First-principles data

With r2SCAN meta-GGA, we obtain for trigonal Ti3NbIn2 [P-3m1] a C11 of 191 GPa, a C12 of 114 GPa, a C13 of 62.9 GPa, a C33 of 214 GPa, a C44 of 60.4 GPa and a C14 of 16.0 GPa.
Calculations on BaPt2Sn2 [P21/m] with r2SCAN meta-GGA yield a C44 of 26.8 GPa, a C25 of -6.0 GPa and a C35 of 2.2 GPa.
Calculations on Ta4FeRu3 [I4/mmm] with r2SCAN meta-GGA yield a C66 of 70.9 GPa.
With r2SCAN meta-GGA, we obtain for cubic CaGaF6 [Fm-3m] a C44 of 3.8 GPa.
Calculations on tetragonal SrRhCuSb2 [P4/nmm] with r2SCAN meta-GGA yield a C44 of 20.0 GPa.
With r2SCAN meta-GGA, we obtain for CoRuAl2 [P4/mmm] a C33 of 314 GPa.
Calculations on tetragonal CrAl4 [I4/m] with r2SCAN meta-GGA yield a C16 of 4.6 GPa.
With r2SCAN meta-GGA, we obtain for monoclinic Mg2Rh3Ir3B4 [Pm] a C33 of 356 GPa.
With r2SCAN meta-GGA, we obtain for rhombohedral YCo3H2 [R-3m] a C44 of 20.9 GPa and a C14 of 10.5 GPa.
With r2SCAN meta-GGA, we obtain for Ba2Cu3As4 [Ibam] a C66 of 24.5 GPa.
Calculations on Co5Pt [P4/mmm] with r2SCAN meta-GGA yield a C33 of 228 GPa.
Calculations on La2Ir4Sb3As [P-4m2] with r2SCAN meta-GGA yield a C11 of 195 GPa, a C12 of 107 GPa, a C13 of 126 GPa, a C33 of 216 GPa, a C44 of 54.5 GPa and a C66 of 47.7 GPa.
With r2SCAN meta-GGA, we obtain for cubic La5Mg2Ru3 [I2_13] a C12 of 45.1 GPa and a C44 of 6.0 GPa.
With r²SCAN+U, we obtain for monoclinic CoP2O7 [P2_1] a C11 of 196 GPa, a C12 of 47.2 GPa, a C13 of 53.5 GPa, a C22 of 127 GPa, a C23 of 68.3 GPa and a C33 of 129 GPa.
With r2SCAN meta-GGA, we obtain for La2Rh4GeP3 [P-4m2] a C66 of 31.7 GPa.
Calculations on Sr2Pt3CuAl4 [P-4m2] with r2SCAN meta-GGA yield a C44 of 20.0 GPa.
With r2SCAN meta-GGA, we obtain for tetragonal SrCa2LaRu [P4/mmm] a C12 of 16.8 GPa.
With r2SCAN meta-GGA, we obtain for Zn5Ga [Amm2] a C44 of 21.2 GPa.
With r2SCAN meta-GGA, we obtain for orthorhombic Cr2MnAl [Immm] (remark: elastically unstable) a C11 of 144 GPa.
Calculations on Sr2CuZn4Ge3 [P-4m2] with r2SCAN meta-GGA yield a C12 of 22.6 GPa and a C44 of 21.4 GPa.
Calculations on tetragonal Ti5NbAl4 [P4/mmm] with r2SCAN meta-GGA (remark: elastically unstable) yield a C11 of 116 GPa.
Calculations on Y3NiRh2 [P-3m1] with r2SCAN meta-GGA yield a C14 of 3.9 GPa.
Calculations on orthorhombic TiV2Mo2 [Cmcm] with r2SCAN meta-GGA yield a C44 of 16.1 GPa.
Calculations on Bi5In2O12 [C2/m] with r2SCAN meta-GGA yield a C46 of -2.2 GPa.